Computed values

r²SCAN+rVV10 predicts that CuTeSeCl [P2₁/c, no. 14] (remark: without LO-TO splitting) has a highest zone-center phonon of 242 cm⁻¹.
HSE06 with spin–orbit coupling predicts that holes in Li4SnS4 [Pnma] has a highest power factor over relaxation time (with a coefficient of at least 100 microvolt per K, 300 K) of 7.6 ×10¹⁰ W/(m K² s).
r2SCAN meta-GGA predicts that Zr₂Si [I4/mcm, no. 140] (for T = 600 K) (remark: metallic, and in good metals electrons carry most of the heat; by r2SCAN, their part is 36 W/(m K) at 300 K; the lattice part leaves out scattering by electrons, so may be too high) has a lattice thermal conductivity (a) of 16 W/(m K), a lattice thermal conductivity (b) of 16 W/(m K) and a lattice thermal conductivity (c) of 17 W/(m K).
r2SCAN meta-GGA gives NbKSi₂O₇ [P4bm, no. 100] an elastic constant (C11) of 268 GPa, an elastic constant (C12) of 123 GPa, an elastic constant (C13) of 50.7 GPa, an elastic constant (C33) of 113 GPa, an elastic constant (C44) of 46.1 GPa and an elastic constant (C66) of 75.7 GPa.
r²SCAN and r²SCAN+rVV10 gives Bi₂Te₂S [R3m, no. 160] (remark: signs depend on the cell's orientation) a Pockels coefficient (r33) of -9.90 pm/V, a Pockels coefficient (r22) of 2.60 pm/V, a Pockels coefficient (r51) of -2.57 pm/V and a Pockels coefficient (r13) of -0.92 pm/V.
HSE06 with spin–orbit coupling predicts that holes in BiSrF₇ [P2₁/m, no. 11] (remark: The holes are so heavy that they may hop rather than move in bands, which the calculation assumes) has a highest power factor over relaxation time (300 K) of 8.8 ×10¹⁰ W/(m K² s), a highest power factor over relaxation time (600 K) of 14 ×10¹⁰ W/(m K² s) and a highest power factor over relaxation time (900 K) of 13 ×10¹⁰ W/(m K² s).
r2SCAN meta-GGA gives Ca2Pd2Ge [Fdd2] an electron phonon coupling lambda of 0.21, a three lowest branches share of lambda of 22 %, a superconducting temperature of 0.00 K, a superconducting temperature anisotropic of 0.00 K, a Sommerfeld coefficient with phonon enhancement of 3.3 mJ/(K² mol of formula units) and a states of both spins at Fermi level of 0.23 per eV per atom.
r²SCAN with spin–orbit coupling predicts that MgPTe₃ [C2/m, no. 12] (remark: The undoped crystal's own electrons and holes change the coefficient by 10 μV/K or more up to 10¹⁸ per cm³ at 900 K, and the second set's often at heavier doping and lower temperature too. Those values hang on the gap, and on giving electrons and holes the same relaxation time. r2SCAN usually makes a gap too narrow. HSE06 gives these bands a gap of 1.44 eV) has a undoped Seebeck coefficient with scattering by density of states (600 K) of -563 μV/K and a undoped Seebeck coefficient with scattering by density of states (900 K) of -402 μV/K.
r2SCAN meta-GGA gives MgSnTeO6 [P-31c] (at 300 K) a frequency below which heat is carried (50%) of 90 cm-1 and a frequency below which heat is carried (90%) of 191 cm-1.
r²SCAN and HSE06 gives TiCuF₆ [P1̄, no. 2] a highest polar longitudinal frequency of 756 cm-1.
r2SCAN meta-GGA gives TiBaO₃ [P6₃/mmc, no. 194] (remark: has imaginary modes) a most imaginary phonon frequency of -133 cm-1 and a highest phonon frequency of 771 cm-1.
r2SCAN meta-GGA predicts that Be₂GeSiP₄ [I4̄, no. 82] (for T = 300 K) has a frequency below which heat is carried (50%) of 70 cm-1 and a frequency below which heat is carried (90%) of 174 cm-1.